First-principles data

DFT-r2SCAN gives the (101) surface of marcasite FeS2 in Pnnm (no spin) a surface energy of 1.0 J/m².
DFT-r2SCAN gives the (103) surface of ScZr2N3 in Immm a surface energy of 1.6 J/m².
DFT-PBEsol predicts that Y$_{3}$Pt in Pnma, orthorhombic has a magnetic moment of 0.0 μB per atom.
DFT-HSE06 gives Ba$_{8}$SrAu$_{4}$ZrO$_{16}$ in P1, triclinic a calculated band gap of 3.0 eV.
band alignment in G0W0 (on r2SCAN's bands) predicts that the (110) surface of Al8SbAs7 in F-43m has an ionisation energy by G0W0 at the most stable face of 6.14 eV and an electron affinity by G0W0 of 4.15 eV.
DFT-r2SCAN gives a neutral Bi vacancy in SrBi$_{2}$O$_{6}$ in P$\bar{3}$1m, trigonal (Bi-rich) a formation energy of 7.2 eV.
DFT-HSE06 gives Y$_{2}$Te$_{4}$O$_{11}$ in C2/c, monoclinic a calculated least direct gap of 4.82 eV, a calculated band gap with spin-orbit coupling of 4.70 eV, a density of 5.75 g/cm³ and an energy above competing phases of -2 meV/atom.
DFT (LDA) gives Ca$_{2}$Zn$_{12}$Al$_{5}$ in R$\bar{3}$m, rhombohedral a formation energy of -0.2 eV per atom.
the study of a defect (r2SCAN+rVV10, against HSE06's band edges) gives Li replacing Zn in MgCd$_{2}$ZnSe$_{4}$ in I$\bar{4}$, tetragonal a defect's formation energy in mid-gap, under the growth that favours it of 0.32 eV and a defect's formation energy in mid-gap on its cheapest site, under the growth that favours it of 0.32 eV.
DFT-r2SCAN predicts that a L21 Co$_{2}$HfAl(110) slab has a surface energy of 2.4 J/m².
DFT-r2SCAN predicts that a Co$_{4}$Pd$_{3}$(107) slab in I4/mmm, tetragonal has a surface energy of 1.8 J/m².
DFT-r2SCAN predicts that a LuScTa$_{2}$O$_{8}$(010) slab in P2, monoclinic has a surface energy of 1.0 J/m².
DFT-r2SCAN gives MnAl$_{3}$ in Pnma, orthorhombic (no spin) a volume of 14 Å³ per atom.
DFT-r2SCAN gives a neutral O vacancy in Na2IrO3 in C2/m a change of the net moment by a vacancy of 0.04 μB.
DFT-r2SCAN gives La$_{4}$PdIn$_{12}$ in Im$\bar{3}$m, cubic a density of 7.67 g/cm³, an energy above competing phases of -10 meV/atom, a cohesive energy of 3.50 eV/atom and a states at Fermi level of 0.25 per eV per atom.
DD-RSH-CAM with spin-orbit coupling predicts that SiTeS in P2$_{1}$/c, monoclinic has a calculated band gap of 3.3 eV.
r2SCAN+rVV10, against HSE06's band edges predicts that As on the Se site in tetraarsenic triselenide in Pnma, orthorhombic has a defect's donor level, below the conduction-band bottom of 1.85 eV, a defect's acceptor level, above the valence-band top of 1.10 eV and a defect's deepest level, from the nearer band edge of 0.94 eV.
DFT-r2SCAN predicts that Ho$_{4}$Sb$_{3}$ in I$\bar{4}$3d, cubic has a formation energy of -1.1 eV per atom.
DFT-HSE06 predicts that Mg$_{4}$Se$_{3}$S in R3m, rhombohedral has a magnetic moment of 0.0 μB per atom.
r2SCAN+rVV10 predicts that a Dy$_{3}$Sb$_{2}$Te(010) slab in Immm, orthorhombic has a surface energy of 0.7 J/m².
DFT-r2SCAN gives ZnWN$_{2}$ in P6$_{3}$/mmc, hexagonal a calculated band gap of 0.5 eV.
DFT-r2SCAN gives a Ti$_{2}$Ni$_{2}$In(112) slab in P4$_{2}$/mnm, tetragonal (no spin) a work function of 4.1 eV.
r2SCAN+U predicts that Ba$_{2}$FeUO$_{6}$ in Fm$\bar{3}$m, cubic has a density of 7.50 g/cm³ and an energy above competing phases of -39 meV/atom.
r2SCAN+rVV10 gives aluminium arsenate in I$\bar{4}$, tetragonal a density of 2.92 g/cm³, an energy above competing phases of 63 meV/atom and a cohesive energy of 5.21 eV/atom. In experiments on AlAsO4 (alarsite, P3121), the density is 3.32 g/cm³.
HSEsol predicts that La$_{2}$ZnO$_{4}$ in Cmce, orthorhombic has a magnetic moment of 0.0 μB per atom.
DFT-r2SCAN predicts that CuCdAlTe3 in I-42d has a density of 5.44 g/cm³, an energy above competing phases of 14 meV/atom and a cohesive energy of 3.02 eV/atom.
DFT-HSE06 predicts that Pr$_{3}$Si$_{2}$O$_{7}$Cl$_{3}$ in P2$_{1}$, monoclinic (remark: 4f levels left out) has a calculated band gap of 6.4 eV.
DFT-r2SCAN gives Ru4CeSb12(111) surface in Im-3 a surface energy of 1.2 J/m².
DFT-r2SCAN predicts that Zr$_{4}$CuAl in P4/mmm, tetragonal has a magnetic moment of 0.0 μB per atom.
r2SCANh predicts that ZnMoN$_{2}$ in P6$_{3}$mc, hexagonal has a formation energy of -0.4 eV per atom.
DFT-r2SCAN gives Mo$_{3}$C$_{2}$ in R$\bar{3}$c, rhombohedral a volume of 12 Å³ per atom.
rev-vdW-DF2 predicts that CdI2-type iridium ditelluride has a formation energy of -0.2 eV per atom.